Calculated properties

| Formula | Symmetry | Method | Formation enthalpy [eV/atom] |
|---|---|---|---|
| potassium niobium tungsten oxide KNbWO6 | Cc | r2SCAN+rVV10 | -2.6 |
| PbBi2CuO5 | P-1 | r2SCAN | -1.1 |
| indium osmium oxide InOsO4 | P-421m | r2SCAN | -1.4 |
| V7Pd | Im-3m | PBE | -0.1 |